DFT results

[rev-vdW-DF2] reaction Rh(C2H4)2(acac)* → Rh(C2H4)2* + acac* on Rh(111) precovered with 10.2 Si per nm², 1.57 nm² cell, acac: acetylacetonate (remark: the saddle has no imaginary mode on a rigid slab; the surface itself rearranges): Rh-O separation at the saddle point for the dissociating bond = 3.10 Å, total net Bader charge of the adsorbed species in the TS geometry = -2.37 e, E_ZPE(TS) − E_ZPE(IS) = -0.01 eV